compound	space group	system	method	remark	result	measured
CsPd2Sb	P63/mmc	-	r²SCAN+rVV10	-	shear elastic modulus 18 GPa; Young modulus 49 GPa	-
sinoite (disilicon dinitride oxide)	-	-	HSE06	-	theoretical smallest valence-to-conduction band separation at the same k-point 6.68 eV	-
Cd2SeS	P3m1	-	r2SCAN	-	highest principal lattice thermal conductivity (LTC) at 300 K from an r2SCAN phonon BTE calculation 8.22 W/(m·K)	-
MnSn2O6	Pbcn	-	r2SCAN	-	formation enthalpy -1.87 eV/atom	-
BaV8O16	P-1	-	r²SCAN+U	-	ρ_calc 4.57 g cm⁻³; E_hull (compound itself excluded from the hull) 5 meV/atom	-
Mg4TeSe3	R3m	-	Meep, on r²SCAN with the gap of HSE06	-	WGP extinction ratio at 193 nm 27.1 dB; wire-grid transmittance T at λ = 193 nm 28 %	-
CdGa4As4S	Cm	gap: own, wavelength: 589, thickness: 500	r²SCAN with independent particles and r²SCANh's gap, where absorption reaches 1 per μm	-	photon energy at which the absorption coefficient reaches 1 μm⁻¹ 1.61 eV	-
NiPtO2	R-3m	-	r²SCAN+DMFT at 600 K, paramagnetic, with an assumed rate for phonons	with mostly assumed scattering	ρ_DMFT(600 K) 23 uOhm cm	-
YNi4Ge2	Pnma	-	r2SCAN	-	wavenumber of the softest optical phonon 32 cm⁻¹; frequency of the highest optical mode at q = 0 neglecting LO–TO splitting 285 cm⁻¹; frequency ω for in-phase motion of yttrium and its periodic copies 156.9 cm⁻¹	-
BiMoO4	P21/c	-	r2SCAN	-	shear elastic modulus 41 GPa; Young modulus 105 GPa	-
Sr6RhPt	P-31c	wavelength: 633, thickness: 10	r²SCAN, from the optical spectrum	-	plasma frequency of the Drude term 2.00 eV	-
SbSiTe3	R-3	gap: HSE06, wavelength: 589, thickness: 500	r²SCAN with spin-orbit coupling, by independent particles and with the shift to HSE06's gap	-	polarization-dependent absorption edge shift including spin-orbit effects 0.04 eV; absorption coefficient at 589 nm with SOC 41.65 per μm; maximum theoretical photovoltaic efficiency of a 500 nm thick absorber layer including spin-orbit coupling 22.2 %; high-frequency dielectric constant in the independent-particle approximation with spin-orbit coupling 16.66	-
Bi2ScSe4Cl	C2/m	-	r²SCAN+rVV10	-	ρ_calc 6.55 g cm⁻³; E_hull (compound itself excluded from the hull) 51 meV/atom; cohesive energy of the solid 3.73 eV/atom	-
La3Dy	I4/mmm	-	r2SCAN	-	volume 35.8 Å³ per atom	-
Ag2ZnSnTe3Se	Cm	-	r²SCAN+rVV10	-	mean absorption cross section per unit volume of a small sphere in water at wavelengths from 400 to 700 nm 6.8 μm² per μm³	-
MgHg2Cd2Te5	I-4m2	-	r2SCAN	-	formation enthalpy -0.52 eV/atom	-
V3Co	Pm-3n	-	r2SCAN	-	net magnetization 0.00 Bohr magnetons per atom	-
cubic spinel cadmium dichromium tetraoxide	-	-	r²SCAN+U	-	ρ_calc 5.81 g cm⁻³; E_hull (compound itself excluded from the hull) -42 meV/atom	density = 5790 kg/m³, or 5.79 g/cm³
CsCl-type SrCd	-	-	r2SCAN	-	formation enthalpy -0.34 eV/atom	-
MgV3O8	P21/c	-	r²SCAN+U	-	MFP above which phonons contribute half of κL at 300 K from the Boltzmann transport equation with r²SCAN+U 15.0 nm; four-phonon contribution to the total scattering rate of heat-carrying phonons at 300 K (BTE, r2SCAN+U) 20.0 %	-
Ca3Mo2O9	C2/c	-	HSE06	-	theoretical smallest valence-to-conduction band separation at the same k-point 4.08 eV; theoretical SOC-corrected band gap 4.01 eV; ρ_calc 4.49 g cm⁻³; E_hull (compound itself excluded from the hull) 98 meV/atom	-
MgZn3O4	Pmn21	-	r²SCAN+rVV10	-	ρ_calc 5.04 g cm⁻³; E_hull (compound itself excluded from the hull) 30 meV/atom; cohesive energy of the solid 4.26 eV/atom	-
CaGaAlSe4	I-4	-	r²SCAN+rVV10	-	highest principal lattice thermal conductivity (LTC) at 300 K from an r2SCAN phonon BTE calculation 0.85 W/(m·K)	-
Sc2Se3	Pnma	-	r²SCAN+rVV10	-	volume 22.5 Å³ per atom	-
Zn2Al2S5	P21	-	r2SCAN	-	highest principal lattice thermal conductivity (LTC) at 300 K from an r2SCAN phonon BTE calculation 10.48 W/(m·K)	-
Zr2Cu2Zn15	R-3m	-	anisotropic Eliashberg theory in r²SCAN	-	r2SCAN superconducting critical temperature from the anisotropic Eliashberg equations with any spin–orbit coupling (SOC) correction applied 0.1 K	-
silver metasilicate (Ag2SiO3)	P212121	-	evGW0	-	theoretical energy gap 2.61 eV	-
double perovskite Ca2FeOsO6	-	-	Meep, on r²SCAN with the gap of HSE06	-	dense-line contrast of the mask 100 %; mask-induced best-focus difference between two pitches 6.8 nm	-
Sr9Bi3N2	P4/mmm	-	r²SCAN+rVV10	-	bulk modulus K 37 GPa	-
TaRhGe	Pnma	-	r²SCAN, from the optical spectrum	-	plasma frequency of the Drude term 1.55 eV	-
wurtz-stannite AgCd2GaS4	-	-	r²SCAN+rVV10	-	highest principal lattice thermal conductivity (LTC) at 300 K from an r2SCAN phonon BTE calculation 1.89 W/(m·K)	-
Hf4C3Sb	P63/mmc	-	r²SCAN+rVV10	-	ρ_calc 12.30 g cm⁻³; E_hull (compound itself excluded from the hull) 4 meV/atom; cohesive energy of the solid 7.58 eV/atom; electronic DOS g(EF) 0.22 per eV per atom	-